the reaction cyclo[CH2CH2CH2CH2CH2CH2]* → cyclo[CH2CH2CH2CH2CH2CH]* + H* on Si/Ti-terminated Ti5Si3(0001) by rev-vdW-DF2 (remark: the program warned about an electronic state) -> d(C–H) at the transition state for the bond being cleaved 1.49 Å, ν$_{imag}$ of the transition state (magnitude, slab frozen) 883 cm⁻¹, net Bader charge of the adsorbate at the transition state -0.54 e, change in forward activation energy on including zero-point energy -0.10 eV
the reaction Co(tmeda)Cl2* → Co(CH3N(CH2)CH2CH2N(CH3)CH3)Cl2* + H* on Si-terminated CoSi2(111) precovered with 6.1 I per nm², 1.49 nm² cell, tmeda: tetramethylethylenediamine by rev-vdW-DF2 (remark: the layer rearranges into a higher form than its reference, and a lower one may exist; the search may have missed a lower arrangement of the layer; the barrier may be too low, as DFT didn't follow the whole path) -> d(C–H) at the transition state for the bond being cleaved 1.50 Å, ν$_{imag}$ of the transition state (magnitude, slab frozen) 645 cm⁻¹, net Bader charge of the adsorbate at the transition state -0.78 e, change in forward activation energy on including zero-point energy -0.21 eV